Calculated properties

MoCl$_4$* → MoCl$_3$* + Cl* on the Si-terminated Mo$_3$Si(110) surface with 3.7 N(CH$_3$)$_2$/nm² preadsorbed, surface cell area 1.35 nm²
functional: harmonic transition-state theory on RPBE//rev-vdW-DF2
remark: the layer rearranges into a higher form than its reference, and a lower one may exist; the search may have missed a lower arrangement of the layer; may be too fast, as any rise to the separated fragments isn't counted
log10 of the forward rate constant in s⁻¹ (200 °C): 5.3
log10 of the forward rate constant in s⁻¹ (300 °C): 6.7
log10 of the forward rate constant in s⁻¹ (400 °C): 7.6
log10 of the reaction probability per collision from the gas (300 °C, if the layer doesn't block it): -12.4

amorphous Nb2O5, reaction Nb-O + CH3OH → Nb-OCH3 + H-O of one molecule with one Nb-O bond, at one 2.05 Å bond picked as typical, with the attacked Nb bonded to 7 O, and the leaving O to 2 Nb at an angle of 110° to the bond
functional: r²SCAN+rVV10
remark: a learned potential made the glass; other bonds change too
zero-point correction to the energy of the molecule beside the bond before it reacts (relative to the free gas and the empty glass): 0.11 eV

hydroxylated wurtzite ZnO(10-10), with 3.0 terminal OH, 3.0 bridging OH and 3.0 H2O per nm², Al atom (in C2H6Al; bonded to 2 C, and to 2 O of the surface) of the adsorbed product of the step O-H* + AlMe3 → O-AlMe2* + CH4, coverage 0.75 per nm²
functional: HSE06 ΔSCF on r²SCAN+rVV10 geometries
remark: its lab check passed, but had no case like this; its calibration, in a metal, may not carry over; the product may have lower forms
core-level Al 2p3/2 binding energy (from the vacuum level of the adsorbate-free surface, calibrated to one measured line): 77.62 eV

bare monoclinic HfO2(001), surface Hf atom (bonded to 6 O, and to F of the adsorbate; 1.2 Å below the adsorbate-free surface's top heavy atom) beside intact adsorbed BF3, coverage 0.95 per nm²
functional: HSE06 ΔSCF on r²SCAN+rVV10 geometries
remark: its lab check passed, but had no case like this; the surface is metastable, as it has a lower form; partly dissociated, with a bond stretched by over 18%; its calibration, in a metal, may not carry over; at best metastable, as a reacted form is lower; a bond of the surface opens; less sure for a transition metal in a compound
core-level Hf 4f7/2 binding energy (from the vacuum level of the adsorbate-free surface, calibrated to one measured line): 22.27 eV

the reaction cyclo[CH2CHCHCHCHCH]* → C6H6* + H* on Ir(100)
functional: RPBE//rev-vdW-DF2
remark: not checked against measurements
reaction energy (each species adsorbed separately): -0.57 eV

NH$_3$* on tmm-precovered Ru(10$\bar{1}$5) (2.2 tmm/nm²), 1.35 nm² cell, tmm: trimethylenemethane
functional: optB88-vdW//rev-vdW-DF2
remark: the same calculation in rev-vdW-DF2 missed its lab check on clean surfaces; the layer rearranges into a lower form than its reference; the layer has a lower arrangement that the search missed; the search may have missed a lower arrangement of the layer
adsorption energy (negative if bound): -1.07 eV
change in adsorption energy from the clean surface (positive if weaker): 0.26 eV

RuO$_4$ adsorbate on a fluorinated anatase TiO$_2$(101) slab with 5.2 nm⁻² terminal F and 5.2 nm⁻² bridging F, molecularly adsorbed at 0.86 per nm²
functional: RPBE-D3//r²SCAN+rVV10
remark: not checked against measurements
adsorption energy (negative if bound): -0.33 eV

α-Al$_2$O$_3$ (0001) (hydroxylated, bridging OH: 15.3 nm⁻²), S atom (in a molecule with no bond to the surface; bonded to H and C; accepting an H bond from O, donating an H bond to O) of intact adsorbed PhSH, surface coverage 0.73 nm⁻²
functional: HSE06 ΔSCF on r²SCAN+rVV10 geometries
remark: its lab check passed, but had no case like this
core-level S 2p3/2 binding energy (from the vacuum level of the adsorbate-free surface, calibrated to one measured line): 167.94 eV

the aqueous oxidation of the Si-Ge bond of Si(OH)3-Ge(SiH3)3 (a cluster model of SiGe) by peracetic acid, 3 further explicit waters, etchant at 1 mol/L, multistep oxidation
functional: ωB97M-V/C-PCM//B3LYP-D4
remark: this method missed its lab check
Gibbs energy of the reactant complex relative to the separated reactants (25 °C): 21.3 kJ/mol
Gibbs energy of the first transition state relative to the separated reactants (Si-O forms and H transfer, 25 °C): 80.8 kJ/mol
Gibbs energy of the intermediate relative to the separated reactants (adduct, 25 °C): 66.0 kJ/mol
Gibbs energy of the second transition state relative to the separated reactants (Ge-O forms, Si-Ge breaks and O-O breaks, 25 °C): 77.9 kJ/mol
Gibbs energy of the product complex relative to the separated reactants (25 °C): -434.4 kJ/mol

gaseous Fe(C14H14O2) (C14H14O2 has SMILES c1cc2[c-](c1)COCc1ccc[c-]1COC2), from the crystal with space group P21/c, 8 formula units per primitive cell
functional: rev-vdW-DF2
dipole moment: 1.94 D
mean Fe-C bond length: 2.020 Å

CaTiO$_3$–CaZrO$_3$ perovskite superlattice with (111) orientation, period of 3 + 1 cation planes, relaxed to zero stress, P21/c, pseudocubic frame with a ≤ b ≤ c
functional: r²SCAN+rVV10
remark: this method missed its lab check
soft-mode frequency along a: 103 cm-1
soft-mode frequency along b: 94 cm-1
soft-mode frequency along c: 94 cm-1
soft-mode share of the ionic permittivity along a: 0.24
soft-mode share of the ionic permittivity along b: 0.12
soft-mode share of the ionic permittivity along c: 0.12

Si$_{32}$P$_4$O$_{74}$ supercell representing PSG with Si/P = 8, one Kr atom, at one cell's bottleneck, in a ring of 9 Si, 1 P and 10 O atoms, centred 1.37 Å from the nearest atom of the undisturbed glass, closest contact Kr to O 2.73 Å
functional: transition-state theory on r²SCAN+rVV10
remark: not checked against measurements; the glass is a bond-switching model; uncertain by an order of magnitude or more; a real film may be far more permeable
log10 of the permeability in mol/(m s Pa) (that cell's, dilute gas, 25 °C): -40.0
log10 of the permeability in mol/(m s Pa) (that cell's, dilute gas, 200 °C): -30.5
log10 of the permeability in mol/(m s Pa) (that cell's, dilute gas, 400 °C): -25.7
log10 of the permeability in mol/(m s Pa) (that cell's, dilute gas, 900 °C): -20.8

polar orthorhombic (Pca21) ZrO2 with Ca on 6.25% of the cation sites and compensating vacancies on 3.12% of the O sites, (111) film at 0% biaxial strain, one quasi-random Zr30Ca2O62 cell, lowest unconstrained path found for polarization reversal in 32 formula units
functional: r²SCAN+rVV10
remark: not checked against measurements; the polar phase is strongly distorted
switching barrier: 57.8 meV per formula unit

amorphous multicomponent oxide with In, Ga and Zn cations in a mole ratio of 3:1:1, O atom (bonded to 2 In and 1 Ga; 3.75 Å from the defect) at interstitial H (charge -1; as a hydroxyl; nearest metals Ga at 2.5 Å, In at 2.6 Å, In at 2.7 Å, Zn at 2.8 Å and In at 2.8 Å)
functional: LAK on r²SCAN geometries
remark: such values missed their lab check; a learned potential made the glass; it may ionize in a larger cell; metals trap two of the electrons, and in HSE06 such forms are almost never as stable as charge +1
quadrupole coupling C_Q of ¹⁷O: 5.73 MHz

reaction Ru(CO)4* → Ru(CO)3* + CO* on Ru/Si-terminated CsCl-type RuSi(110) precovered with 10.3 H per nm², surface cell area 0.97 nm²
functional: r²SCAN+rVV10//rev-vdW-DF2
remark: the same calculation in rev-vdW-DF2 missed its lab check on clean surfaces' barriers; the layer rearranges into a higher form than its reference, and a lower one may exist; it may split as it lands; only an estimate, as no saddle converged
activation barrier from the adsorbed reactant: 0.16 eV

gas-phase abstraction Cu(P(CH3)3)Cp + NH2 → Cu(P(CH2)(CH3)2)Cp + NH3
functional: PBE0-D3(BJ)//ωB97X-D3(BJ)
remark: the same calculation in ωB97M-V missed its lab check on transition metals' reaction enthalpies
reaction enthalpy at 298 K: -30.2 kJ/mol

rhombohedral LaAlO$_3$ (R$\bar{3}$c, no. 167), Sr–Mg defect pair (Sr$_\text{La}$–Mg$_\text{Al}$), ground-state structure at each charge state q
functional: hybrid DFT (HSE06)
remark: rough, as the host's stress is far from linear; not checked against measurements
relaxation volume (charge 0): 12.4 Å³
slope of the formation energy with tensile biaxial strain in the (001) plane (charge 0): -293 meV/%
slope of the formation energy with tensile strain under uniaxial stress along [100] (charge 0, minimum over orientations): -88 meV/%
slope of the formation energy with tensile strain under uniaxial stress along [100] (charge 0, maximum over orientations): -33 meV/%

non-crystalline In-Zn oxide of metal composition In:Zn = 2:1, O atom (bonded to 2 In and 2 Zn; 2.73 Å from the defect) at an O vacancy holding one H (charge +1; as H on metal; the missing O was bonded to 2 In and 1 Zn; nearest metals Zn at 1.8 Å, In at 2.1 Å, In at 2.6 Å, In at 3.7 Å and Zn at 3.8 Å)
functional: HSE06 on r²SCAN geometries
remark: such values missed their lab check; a learned potential made the glass; includes a lasting rearrangement of the glass
quadrupole coupling C_Q of ¹⁷O: 1.64 MHz

reaction CH$_3$NC(CH$_2$)N* → CH$_2$CN* + CH$_3$N* on Al/Cu-terminated η2-CuAl(001) (axes b < c < a)
functional: r²SCAN+rVV10//rev-vdW-DF2
remark: the same calculation in rev-vdW-DF2 missed its lab check; the barrier may be too low, as DFT didn't follow the whole path
activation barrier from the adsorbed reactant: 1.63 eV

wurtzite AlN (P6$_3$mc, no. 186), H–B defect pair (H$_\text{i}$–B$_\text{Al}$), charge 0, spin 1/2, about Cs symmetry, nucleus: H with 1 N at 1.02 Å, part of the defect, 1.88 Å from the atom with the most spin
functional: hybrid DFT (HSE06)
remark: this charge is never the stable one
principal ¹H hyperfine value (smallest in size): -6.89 MHz
principal ¹H hyperfine value (middle in size): -7.10 MHz
principal ¹H hyperfine value (largest in size): 16.0 MHz

reaction of Hf(CH$_3$O)$_2$(NH$_2$)$_2$ with NH$_3$ to form Hf(CH$_3$O)(NH$_2$)$_3$ and CH$_3$OH in the gas phase
functional: transition-state theory with Eckart tunneling on PBE0-D3(BJ)//ωB97X-D3(BJ)
remark: the same calculation in ωB97M-V missed its lab check on rates
log10 of the rate constant in cm³ molecule⁻¹ s⁻¹ (100 °C, high-pressure limit): -19.0
log10 of the rate constant in cm³ molecule⁻¹ s⁻¹ (200 °C, high-pressure limit): -17.0
log10 of the rate constant in cm³ molecule⁻¹ s⁻¹ (300 °C, high-pressure limit): -16.2
log10 of the rate constant in cm³ molecule⁻¹ s⁻¹ (400 °C, high-pressure limit): -15.8

TS of the protolysis PtF$_6$(g) + HCOOH(g) → Pt(HCOO)F$_5$(g) + HF(g), reaction in the triplet state
functional: ωB97X-D3(BJ)
H-F distance (forming bond): 0.94 Å
H-F Mayer bond order (forming bond): 0.92

cubic SrTiO$_3$ (Pm-3m) doped with Ta on 12.5% of the Ti sites (2.1×10²¹ cm⁻³), periodic dopants in the neutral charge state, lattice vectors of the r2SCAN-relaxed undoped host, spin-orbit effects omitted
functional: LAK on r²SCAN geometries
remark: not checked against measurements; forms that distort the whole host were lower
Fermi level above the conduction band edge (undoped host with as many electrons in rigid bands): 0.214 eV
density of states at the Fermi level (undoped host with as many electrons in rigid bands): 1.7e+22 per eV per cm³

bare (100) surface of MgO, band of the C-H stretch of CH3 bonded to N (the 2nd highest in wavenumber of 3 such; 2 modes per cell) at the reacting site after the step SiMe3(NMe2) → SiMe3* + NMe2*, cell area 1.4 nm²
functional: HSE06-D3(BJ)
remark: the product may have lower forms
mean length of the stretching bonds: 1.108 Å

Ru$_2$Al$_3$ (I4/mmm, no. 139), Ge diffusion via vacancies, Al sublattice, paired with V_Al, rich limits at the elemental references or the onset of spontaneous vacancy formation, other compounds not considered
functional: RPBE on r²SCAN geometries
remark: the same calculation in r2SCAN missed its lab check; an upper bound; diffusion in real samples may be far faster
activation energy of diffusion with equilibrium vacancies (Ru-rich): 2.50 eV
activation energy of diffusion with equilibrium vacancies (Al-rich): 3.62 eV

non-crystalline Ga-Zn oxide of metal composition Ga:Zn = 2:1, O atom (bonded to 1 Ga and 3 Zn; 2.68 Å from the defect) at an O vacancy holding one H (charge -1; as H on metal; the missing O was bonded to 2 Ga and 2 Zn; nearest metals Ga at 1.8 Å, Zn at 2.1 Å, Zn at 2.1 Å, Ga at 2.4 Å and Ga at 3.3 Å)
functional: HSE06 on r²SCAN geometries
remark: such values missed their lab check; a learned potential made the glass; metals trap two of the electrons; includes a lasting rearrangement of the glass
quadrupole coupling C_Q of ¹⁷O: 4.06 MHz

α-cristobalite SiO2(101) with 4.9 single silanols per nm², band of the symmetric C-H stretch of CH2 bonded to C and Zn (one mode per cell) at the reacting site after the step Hf-O-H* + ZnEt2 → Hf-O-ZnEt* + C2H6 (earlier: HfCl4 binds at O-H and loses Cl as HCl, then H2O replaces the grafted group's Cl with OH, releasing HCl (three times)), 1.6 nm² cell
functional: rev-vdW-DF2
remark: the product may have lower forms
mean length of the stretching bonds: 1.103 Å

cluster of 4 iron atoms on an octahedrally coordinated (1T) HfS$_2$ monolayer, most stable cluster geometry obtained, surface reaction not included
functional: rev-vdW-DF2
remark: the same calculation in r2SCAN+rVV10 missed its lab check; rests on an intact structure that is metastable against reacting with the surface
energy to split into adsorbed clusters of 2 and 2 atoms: 0.80 eV

otherwise hydrogen-terminated Si(110) surface, band of the Ge-H stretch of GeH bonded to Ge and two Si (one mode per cell) at the reacting site before the step Br* + H* → HBr(g) (at two bonded surface atoms (Ge-Br and Ge-H)), cell area 1.3 nm²
functional: DFT (PBEsol)
remark: not checked against measurements
infrared intensity (per cell, field normal to the surface): 8.5 km/mol

single Si vacancy in the near-interface region of Si$_4$O$_5$N$_2$ on (001)-oriented Si, 7.7 Å deep on the Si side of interface 1, 4 Si bonds at the site
functional: HISS
remark: one site in one model; shallow levels aren't counted; a nearby site is lower; a lower state of another sort isn't counted; a broken-symmetry spin state
stable charge with the Fermi level at the VBM of Si: 1 e
stable charge with the Fermi level at the CBM of Si: -2 e

amorphous In-Ga-Zn oxide (In:Ga:Zn = 1:3:6), O atom (bonded to 1 Ga and 3 Zn; 3.26 Å from the defect) at interstitial H (charge -1; as a hydroxyl; nearest metals Zn at 2.6 Å, Zn at 2.6 Å, Zn at 2.6 Å, Ga at 2.7 Å and Zn at 2.7 Å)
functional: LAK on r²SCAN geometries
remark: such values missed their lab check; a learned potential made the glass; metals trap two of the electrons, and in HSE06 such forms are almost never as stable as charge +1; includes a lasting rearrangement of the glass
quadrupole coupling C_Q of ¹⁷O: 1.13 MHz

non-crystalline In-Ga oxide of metal composition In:Ga = 1:2, O atom (bonded to 1 In and 2 Ga at 1.97 to 2.12 Å), defect-free quenched configuration #4
functional: HSE06 on r²SCAN geometries
remark: such values missed their lab check; a learned potential made the glass
quadrupole coupling C_Q of ¹⁷O: 5.19 MHz